Task: estimate the DFT-LDA result for SnSSe on ZrS₂ with the Se plane at the interface (Se-Sn-S upward), sliding from AbC AbC to AbC BcA stacking (bottom-up stacking notation, uppercase anions, strained into a commensurate 1×1 cell) (remark: not checked against measurements).
Answer: lattice constant 3.650 Å, change in the electrostatic potential step (vacuum above minus below) -88.8 mV, switchable 2D polarization (half the magnitude of the change in the vertical dipole per area) 0.393 pC/m, sliding barrier (out of AbC AbC stacking) 26.46 meV per unit cell, sliding barrier per area (out of AbC AbC stacking) 2.293 meV/Å² and sliding barrier (out of AbC BcA stacking) 2.65 meV per unit cell

Q: What does DFT-LDA give for an antiparallel bilayer of Bi2Se3 sliding from AbCaB CbAcB to AbCaB AcBaC stacking (site order: bottom to top, uppercase = anion) (remark: not checked against measurements)?
A: The lattice constant (fixed at the lone layer's) is 4.077 Å, the change in the electrostatic potential step (vacuum above minus below) is -68.1 mV, the switchable 2D polarization (half the magnitude of the change in the vertical dipole per area) is 0.302 pC/m, the sliding barrier is 34.75 meV per unit cell, the sliding barrier per area is 2.414 meV/Å² and the peak interlayer shear stress is 529 MPa.

Task: estimate the rev-vdW-DF2 result for a bilayer of α-In₂Se₃-type In₂S₃, upper layer fourfold side up and lower layer fourfold side down, sliding from AbBcA BaCcB to AbBcA CbAaC stacking (biaxially strained by +4%, stacking written from the bottom layer up, anion sites capitalized) (remark: not checked against measurements).
Answer: lattice constant (fixed at the lone layer's with this strain) 4.046 Å, change in the electrostatic potential step (vacuum above minus below) 16.6 mV, switchable 2D polarization (half the magnitude of the change in the vertical dipole per area) 0.074 pC/m, peak interlayer shear stress 465 MPa, 2D elastic constant C11 of one layer 58.8 N/m and 2D elastic constant C12 of one layer 21.2 N/m

Task: estimate the r2SCAN+rVV10 result for a parallel GaS homobilayer undergoing a sliding-induced stacking transition from AbbA BccB to AbbA CaaC (biaxially strained by -2%, stacking written from the bottom layer up, anion sites capitalized) (remark: not checked against measurements).
Answer: lattice constant (fixed at the lone layer's with this strain) 3.505 Å, change in the electrostatic potential step (vacuum above minus below) 24.7 mV, switchable 2D polarization (half the magnitude of the change in the vertical dipole per area) 0.109 pC/m, interlayer binding energy 15.62 meV/Å², sliding barrier 11.73 meV per unit cell and sliding barrier per area 1.103 meV/Å²

Task: estimate the r2SCAN+rVV10 result for an antiparallel bilayer of WGe2N4 sliding from AbBcBbA BaAcAaB to AbBcBbA CbBaBbC stacking (site order: bottom to top, uppercase = anion).
Answer: lattice constant (fixed at the lone layer's) 2.997 Å

Q: What does rev-vdW-DF2 give for a bilayer of HfSSe (S-Hf-Se from the bottom) sliding from AbC AbC to AbC BcA stacking (site order: bottom to top, uppercase = anion) (remark: not checked against measurements)?
A: The lattice constant (fixed at the lone layer's) is 3.675 Å, the change in the electrostatic potential step (vacuum above minus below) is -48.9 mV and the switchable 2D polarization (half the magnitude of the change in the vertical dipole per area) is 0.216 pC/m.

Q: What does rev-vdW-DF2 give for a bilayer of α-In2Se3-type Al2Se3 (fourfold side down) on α-In2Se3-type Al2Se3 (fourfold side up) sliding from AcBbA BaAcB to AcBbA CbBaC stacking (site order: bottom to top, uppercase = anion) (remark: not checked against measurements)?
A: The lattice constant (fixed at the lone layer's) is 3.765 Å.

Q: What does rev-vdW-DF2 give for a 5-layer stack of InSe in AbbA CaaC AbbA BccB CaaC stacking (sites lettered from the bottom, anions in capitals) (remark: not checked against measurements)?
A: The lattice constant (fixed at the lone layer's) is 4.035 Å, the electrostatic potential step (vacuum above minus below) is -10.3 mV and the out-of-plane 2D polarization (positive upward) is -0.091 pC/m.

Q: What does DFT-LDA give for a bilayer of GaSe-type In2SeTe (Se-In-In-Te from the bottom) on GaSe-type In2SeTe (Te-In-In-Se from the bottom) sliding from AbbA BccB to AbbA CaaC stacking (sites lettered from the bottom, anions in capitals) (remark: not checked against measurements)?
A: The lattice constant (fixed at the lone layer's) is 4.097 Å, the change in the electrostatic potential step (vacuum above minus below) is -41.2 mV, the switchable 2D polarization (half the magnitude of the change in the vertical dipole per area) is 0.182 pC/m, the sliding barrier is 29.51 meV per unit cell, the sliding barrier per area is 2.031 meV/Å² and the peak interlayer shear stress is 443 MPa.

Q: What does r2SCAN+rVV10 give for an antiparallel bilayer of GaSe-type AlSe on HfSe2 sliding from AbC AccA to AbC BaaB stacking (sites lettered from the bottom, anions in capitals, strained to a common lattice) (remark: not checked against measurements)?
A: The lattice constant is 3.745 Å, the biaxial strain of the HfSe2 layer is -0.10 %, the biaxial strain of the GaSe-type AlSe layer is 0.09 %, the change in the electrostatic potential step (vacuum above minus below) is -66.1 mV, the switchable 2D polarization (half the magnitude of the change in the vertical dipole per area) is 0.293 pC/m and the interlayer binding energy (in AbC AccA stacking) is 15.84 meV/Å².

Task: estimate the r2SCAN+rVV10 result for PtSSe on HfS₂ with the S plane at the interface (S-Pt-Se upward), sliding from AbC AbC to AbC BcA stacking (bottom-up stacking notation, uppercase anions, strained into a commensurate 1×1 cell) (remark: not checked against measurements).
Answer: lattice constant 3.617 Å, biaxial strain of the HfS2 layer -0.29 %, biaxial strain of the PtSSe (S-Pt-Se from the bottom) layer 0.28 %, magnitude of the electrostatic potential step across a lone PtSSe layer on this lattice 0.737 V, change in the electrostatic potential step (vacuum above minus below) 91.0 mV and switchable 2D polarization (half the magnitude of the change in the vertical dipole per area) 0.403 pC/m

Q: What does rev-vdW-DF2 give for a bilayer of GaSe-type Ga2SSe (Se-Ga-Ga-S from the bottom) on ZrS2 sliding from AbC AbbA to AbC BccB stacking (bottom-up stacking notation, uppercase anions, strained into a commensurate 1×1 cell) (remark: not checked against measurements)?
A: The lattice constant is 3.676 Å, the change in the electrostatic potential step (vacuum above minus below) is -31.6 mV and the switchable 2D polarization (half the magnitude of the change in the vertical dipole per area) is 0.140 pC/m.